GGA-PBEsol run on Sc4BiSb2 in I-42d, neutral Bi vacancy, 28-atom cell, from the pure elements finished: formation enthalpy = 3.13 eV
HISS run on orthorhombic TiVO4(001) surface in Pmma, d_slab = 9.4 Å (remark: doubtful) finished: calculated bandgap = 1.80 eV
vdW-DF2 run on Ni2PTe2 in P63/mmc finished: mean density of states in a window of roughly ±0.4 eV centred on EF = 0.563 states/eV per atom
PBEsol+DMFT run on rhombohedral La4Ti3O12 in R-3 finished: maximum long-time d-shell magnetic moment in the paramagnetic phase = 0.011 μB, largest unscreened (instantaneous) d-shell local moment = 1.181 μB
HSE06+D3(BJ) run on Hg6S5Te in C2, Cl substituting for S (site 3 of 3), 1 in 15 (remark: doubtful) finished: calculated widest band gap in the vicinity of the Fermi level = 0.780 eV
r2SCAN+D3(BJ) run on LiHAlPO5 in P-1, Sb substituting for P, 1 in 4 finished: energy of substitution = 5.55 eV
r²SCAN run on monoclinic SrRuPb2O6(001) surface in P2_1/c, d_slab = 16.6 Å (remark: doubtful: it includes the strain energy of another functional's geometry) finished: surface energy γ = 0.69 J/m2
r2SCAN+SOC run on tetragonal La2Pt4Al3Si in P-4m2, neutral Pt self-interstitial, 30-atom host supercell finished: mean density of states in a window of roughly ±0.4 eV centred on EF = 0.509 states/eV per atom
GGA-PBEsol run on tetragonal MgSc2Pt2(100) surface in P4/mbm, d_slab = 3.7 Å finished: surface energy γ = 1.59 J/m2
GGA-PBEsol run on tetragonal BaPtIrGe2 in I-4m2, neutral Ir vacancy, 25-atom host supercell finished: average nearest-neighbor outward relaxation at the defect site = -0.283 angstrom, largest displacement of a host atom = 0.295 angstrom
HSE06 run on Sn2Sb2STe4 in P-3m1, Se substituting for Te (6-fold site), 1 in 16 (remark: doubtful: it includes the strain energy of another functional's geometry) finished: energy of substitution = -0.21 eV
HSE06 run on MgFe4Rh5 in P4/mmm, (110) surface, 4.2 Å film finished: work function φ = 4.42 eV
HSEsol run on monoclinic Ti3Ta2C4 in C2/m, Mo-on-Ta substitution, substituted fraction x = 1/6 finished: mean density of states in a window of roughly ±0.4 eV centred on EF = 0.268 states/eV per atom
r²SCAN run on rutile SnO2 in P4_2/mnm, Cu-on-Sn substitution, substituted fraction x = 1/8 finished: calculated E_gap (HOMO-LUMO) = 0.000 eV
HSE06 run on trigonal SnTe2(0001) surface in P-3m1, d_slab = 11.4 Å finished: calculated bandgap = 0.00 eV
MGGAC run on rhombohedral NaLi4NBr2(11-20) surface in R-3m, d_slab = 5.7 Å finished: IP = 3.61 eV
HSE06 run on tetragonal ordered Mg0.8Zn0.2In in P4/mmm finished: calculated bandgap = 0.00 eV
HSE06 run on hexagonal IrZnGa in P-62m finished: mean density of states in a window of roughly ±0.2 eV centred on EF = 0.295 states/eV per atom
PBEsol+SOC run on rhombohedral MgGa2SnO6 in R3, neutral Mg vacancy, 40-atom host supercell finished: net spin magnetization integrated over the cell = 2 μB, highest spin moment of any atom = 0.293 μB, maximum absolute local orbital moment = 0.003 μB
MACE-MPA-0 (machine-learned potential) run on tetragonal MgMnSi in P4/nmm finished: lowest q = 0 optical phonon frequency ν_opt (minus sign if imaginary) = 147.0 cm⁻¹
GGA-PBEsol run on tetragonal Ir2CoNi(100) surface in I-4m2, d_slab = 3.6 Å finished: net spin moment = 0.73 Bohr magnetons per atom
MACE-MPA-0 (machine-learned potential) run on monoclinic Y4NiPd2PtAs4 in Pm finished: V/N = 19.9 A^3/atom
vdW-DF2 run on rhombohedral B4PAsSb2(11-20) surface in R3m, d_slab = 8.7 Å finished: IP = 5.27 eV
GGA-PBEsol run on orthorhombic TiCoAs in Pnma, Zr-on-Ti substitution, substituted fraction x = 1/8 finished: lattice parameter a = 6.191 angstrom, b = 3.681 angstrom, length of lattice vector c = 6.997 angstrom, ⟨d⟩ from the doped site to its 11 NNs = 2.763 angstrom, volume change per atom = 1.716 %